Computed values

Within AM05, BiCo2F9 in P321 is found to have an electronic density of states near the Fermi level (within about 0.4 eV) of 0.583 states/eV per atom, a spin polarisation of the electronic states near the Fermi level of -75.36 % and a highest spin moment of any atom of 2.985 Bohr magnetons.
In2PAs in P-3m1 was studied in WC, where its electronic density of states near the Fermi level (within about 0.4 eV) equals 0.403 states/eV per atom.
Within HISS, W10O29 in P2/m (remark: doubtful: the cell isn't fully relaxed) is found to have an electronic density of states near the Fermi level (within about 0.4 eV) of 0.084 states/eV per atom.
Within r2SCAN, orthorhombic Fe5Al6 intermetallic in No. 71 (-1% biaxial strain in the (010) plane) is found to have an electronic density of states near the Fermi level (within about 0.4 eV) of 0.635 states/eV per atom, a spin polarisation of the electronic states near the Fermi level of -41.89 % and a highest spin moment of any atom of 2.179 Bohr magnetons.
Within r2SCAN, tetragonal TaNb2Mn3 intermetallic in No. 123 is found to have an electronic density of states near the Fermi level (within about 0.4 eV) of 0.317 states/eV per atom.
Within LDA, Fe2PdPtTe8 in C2/m is found to have an electronic density of states near the Fermi level (within about 0.4 eV) of 0.739 states/eV per atom, a spin polarisation of the electronic states near the Fermi level of -22.09 % and a highest spin moment of any atom of 0.515 Bohr magnetons.
Within HSE06, orthorhombic Fe3Ir2PdNi6 intermetallic in No. 25 (on the lattice of Fe3Co2PdNi6) is found to have an electronic density of states near the Fermi level (within about 0.4 eV) of 0.262 states/eV per atom, a spin polarisation of the electronic states near the Fermi level of 10.56 % and a highest spin moment of any atom of 3.558 Bohr magnetons.
orthorhombic Ta5NbMo6 intermetallic in No. 71 (-1.5% biaxial strain in the (100) plane) was studied in PBEsol, where its electronic density of states near the Fermi level (within about 0.4 eV) equals 0.681 states/eV per atom, its strain energy equals 8.566 meV atom⁻¹ and its direction-averaged in-plane stress σ_ip (positive for tension) equals -5.675 GPa.
Within PBEsol, cubic iron niobium fluoride (FeNbF6) in No. 225 (spins alternating (001) planes) is found to have an electronic density of states near the Fermi level (within about 0.4 eV) of 0.607 states/eV per atom, a highest spin moment of any atom of 3.468 Bohr magnetons and a relative energy vs. the run started from ferromagnetic order of 94.76 meV per Fe atom.
Within PBEsol, monoclinic CoNi3Au2Sn8 intermetallic in No. 6 (on the lattice of CoPd3Au2Sn8) is found to have an electronic density of states near the Fermi level (within about 0.4 eV) of 0.458 states/eV per atom.
tetragonal strontium tungsten tin oxide (Sr4WSnO8) in No. 123 was studied in SCAN, where its electronic density of states near the Fermi level (within about 0.4 eV) equals 0.184 states/eV per atom.
monoclinic Ni3PdTi2HfP4 in No. 6 (+1% biaxial strain in the (001) plane) was studied in HSE06, where its electronic density of states near the Fermi level (within about 0.4 eV) equals 0.174 states/eV per atom, its strain energy equals 2.582 meV atom⁻¹ and its direction-averaged in-plane stress σ_ip (positive for tension) equals 2.930 GPa.
Ca2CeIn9 in I4/mmm was studied in PBEsol, where its electronic density of states near the Fermi level (within about 0.4 eV) equals 1.019 states/eV per atom, its spin polarisation of the electronic states near the Fermi level equals 29.26 % and its highest spin moment of any atom equals 0.597 Bohr magnetons.
orthorhombic hafnium titanium copper silicide (HfTi2Cu4Si4) in No. 44 (+1% biaxial strain in the (010) plane) was studied in r2SCAN, where its electronic density of states near the Fermi level (within about 0.4 eV) equals 0.482 states/eV per atom, its strain energy equals 2.191 meV atom⁻¹ and its direction-averaged in-plane stress σ_ip (positive for tension) equals 2.803 GPa.
Within PBEsol+SOC, VMnFeMg in F-43m (remark: doubtful) is found to have an electronic density of states near the Fermi level (within about 0.4 eV) of 1.026 states/eV per atom, a highest spin moment of any atom of 3.002 Bohr magnetons and a maximum absolute m_orb over all atomic sites of 0.082 Bohr magnetons.
Within r2SCAN, rhombohedral copper chromium niobium sulfide (Cu2Cr3NbS8) in No. 166 is found to have an electronic density of states near the Fermi level (within about 0.4 eV) of 0.203 states/eV per atom, a spin polarisation of the electronic states near the Fermi level of 19.77 %, a Voigt–Reuss–Hill shear modulus of 42.21 GPa, an E_Hill of 110.6 GPa, a C11 of 159.5 GPa and a C12 of 73.43 GPa.
Within HSE06, LaCe2Sn3Bi6 in C2/m (+3% uniaxial strain along [010]) is found to have an electronic density of states near the Fermi level (within about 0.4 eV) of 0.721 states/eV per atom.
Within rev-vdW-DF2, monoclinic ZrVTiTaS8 in No. 10 is found to have an electronic density of states near the Fermi level (within about 0.4 eV) of 0.400 states/eV per atom, a spin polarisation of the electronic states near the Fermi level of 34.08 % and a highest spin moment of any atom of 1.296 Bohr magnetons.
orthorhombic hafnium ruthenium germanide (HfRuGe) in No. 62 (+1% biaxial strain in the (100) plane) was studied in AM05, where its electronic density of states near the Fermi level (within about 0.4 eV) equals 0.430 states/eV per atom, its strain energy equals 3.712 meV atom⁻¹ and its direction-averaged in-plane stress σ_ip (positive for tension) equals 3.687 GPa.
Within PBEsol, SrCd2YTe4 in Imma (Imma order with 62% unlike pairs) is found to have an electronic density of states near the Fermi level (within about 0.4 eV) of 0.399 states/eV per atom, a highest zone-center phonon frequency of the computed cell of 161.9 cm⁻¹ and an energy per atom referenced to the P2/m atomic arrangement of -15.38 meV atom⁻¹.
CrRu2MgZn in Pmmn (+2.25% biaxial strain in the (100) plane, other dimensions held) was studied in HSE06, where its electronic density of states near the Fermi level (within about 0.4 eV) equals 0.306 states/eV per atom, its strain energy equals 11.44 meV atom⁻¹ and its direction-averaged in-plane stress σ_ip (positive for tension) equals 5.525 GPa.
tetragonal SrLaCu2Al12 intermetallic in No. 139 was studied in GAM, where its electronic density of states near the Fermi level (within about 0.4 eV) equals 0.332 states/eV per atom.
triclinic MoSeTe in No. 2 was studied in mTASK, where its electronic density of states near the Fermi level (within about 0.4 eV) equals 0.286 states/eV per atom.
Within r²SCAN+rVV10, orthorhombic Al6Rh2NiCo2Ru in No. 25 is found to have an electronic density of states near the Fermi level (within about 0.4 eV) of 0.319 states/eV per atom.